According to revPBE+D3(BJ), the rhombohedral antimony(11-20) surface (t_film = 8.7 Å) (remark: doubtful) has a DOS within ~0.2 eV of EF of 0.158 states/eV per atom.
At the DFT (PBE) level, a neutral Sn vacancy (site 3 of 3) in SnSiGe2 (P3m1) (36-atom cell, from the pure elements) (remark: doubtful) shows an E_form of 1.79 eV.
According to DFT (PBE), the MnFeCo2(010) surface (No. 44) (t_film = 4.0 Å) has a DOS within ~0.2 eV of EF of 0.907 states/eV per atom, a spin polarization ratio near the Fermi energy of -51.59 % and a largest on-site spin moment of 3.581 μB.
At the PET-MAD-S 1.6 (machine-learned potential) level, the alpha-germanium(001) surface (H-terminated 21.3 Å slab) shows a γ (relative to bulk and molecular H2) of 0.724 J m⁻².
At the rev-vdW-DF2 level, a nanosheet of ordered Sn0.5Ge0.5S2 (No. 88) (1 layer thick) shows an average electron effective mass of 0.31 m₀.
According to r2SCAN meta-GGA, a neutral Sc vacancy (site 2 of 3) in YSc3Al2N6 (P3m1) (48-atom cell) has a mean radial displacement of the defect's first coordination shell (positive outward) of 0.101 Å and a maximum host-atom displacement of 0.122 Å.
According to DFT-LDA, the (110) surface of NaLiSiH6 (F-43m) (7.5 Å film) has a computed electronic band gap of 1.42 eV.
According to DFT (PBEsol), a neutral missing zirconium atom (v_Zr) in ordered Hf0.5Zr0.5N (No. 187) (supercell size: 36 atoms, reference: pure elements) (remark: doubtful: it includes the strain energy of another functional's geometry) has an E_form of 4.61 eV.
At the PET-OMat-S (machine-learned potential) level, CoPtGeSi (P21) shows a Hill-averaged shear modulus GH of 47.14 GPa and an aggregate Young's modulus Y (VRH) of 128.5 GPa.
At the DFT (PBEsol) level, the MnP-type iron monophosphide(100) surface (No. 62) (t_film = 10.2 Å) (remark: not the ground state) shows a surface energy σ of 2.95 J m⁻².
According to PBE+rVV10L+U, Ga substituting for Si in CrSiTe3 (R-3) (1 in 6) (remark: doubtful: the moment doesn't fit the electron count, so bands are partly filled on this k-mesh) has a net spin magnetic moment per cell of 18.13 μB and a largest on-site spin moment of 3.594 μB.
At the PBE+D3(BJ) level, a nanosheet of BiSbTe3 (No. 11) (1 layer thick) shows a mh* (harmonic average over directions) of 0.728 m₀.
At the rVV10 level, a tin substitutional on indium (Sn_In) in InB3P2Sb2 (No. 160) (1 out of 4) (remark: doubtful: it includes the strain energy of another functional's geometry) shows an energy of substitution of 0.68 eV.
At the rev-vdW-DF2 level, a nanosheet of CoCrS2Br2 (No. 25) (2 layers thick) shows a mean nearest-neighbour (NN) spacing of 2.347 Å, a vertical height h between the lowest and highest atoms of 13.50 Å and an average layer-to-layer distance of 7.971 Å.
According to DFT (PBE), a germanium substitutional on tin (Ge_Sn) in CFTS (No. 42) (1 out of 4) has a net spin magnetic moment per cell of 0.001 μB and a largest on-site spin moment of 3.104 μB.
According to EAM (force field), the (100) surface of FeCo2Ni (I-4m2) (7.0 Å film) has a surface energy σ of 1.91 J m⁻².
At the DFT (PBE) level, the zinc-blende tin carbide(110) surface (No. 216) (H-terminated 9.0 Å slab) shows a computed Eg^dir of 1.732 eV.
According to RPBE, the RhPb2(101) surface (No. 140) (t_film = 4.4 Å) has a DOS within ~0.2 eV of EF of 0.808 states/eV per atom.
According to DFT (PBEsol), the K2PtC2(11-20) surface (No. 164) (t_film = 12.7 Å) has a VBM depth below vacuum of 2.55 eV.
According to r2SCAN meta-GGA, the tantalum pentoxide(010) surface (No. 65) (t_film = 12.9 Å) has a CBM depth below vacuum of 4.48 eV. When Ta2O5 (phase not stated) is measured, the electron affinity is 3.3 eV.
At the DFT (PBE) level, ordered Cs0.25K0.5Na0.25 (No. 123) shows a DOS within ~0.4 eV of EF of 0.860 states/eV per atom and an E_mix (ref. CsK3 and CsNa3, both P4/mmm) of 3.093 meV atom⁻¹.
According to DFT (PBEsol), As substituting for Ge (next to 4 Pd and 5 Pt) in PdPtGe (Cm) (1 in 9) has an energy of substitution of 0.73 eV.
At the DFT-LDA level, the NiCu6(100) surface (No. 12) (t_film = 12.4 Å) shows a DOS within ~0.2 eV of EF of 0.433 states/eV per atom.
According to r2SCAN meta-GGA, the CoNiGeSi(010) surface (No. 26) (t_film = 17.5 Å) has a workfunction of 4.34 eV.